Computed values

optB88-vdW//rev-vdW-DF2 predicts that SiH₃CH₃ on Ni-terminated δ-Ni₂Si(100) (b < a < c setting) with 7.6 CH₃ nm⁻² preadsorbed (cell cross-section 1.05 nm^2) (remark: a rough estimate, and no saddle) has an E_barrier for adlayer penetration, from the gas phase of 0.86 eV.